DFT results

r2SCAN on HSE06 geometries predicts that Au in an interstitial position (Au_i) in GaN (gallium nitride) (charge +2, spin 1/2, about Cs symmetry, nucleus: Ga with 4 N at 1.94 to 1.96 Å, 3.24 Å from the atom with the most spin) has a ⁶⁹Ga quadrupolar coupling constant CQ of 2.81 MHz and a site spin magnetisation (Voronoi-cell integration) of -0.001 electrons. r2SCAN on HSE06 geometries predicts that a Zn–In defect pair (Zn_Ga–In_Ga) in beta-gallium oxide (C2/m) (charge 0, spin 1/2, on the Ga site with 4 O at a mean 1.84 Å and the Ga site with 6 O at a mean 2.00 Å, about Cs symmetry, nucleus: Ga with 4 O at 1.83 to 1.87 Å, 4.44 Å from the atom with the most spin, mean of 2 alike) (remark: the sign means little, as η is near 1) has a ⁶⁹Ga quadrupolar coupling constant CQ of -14.5 MHz.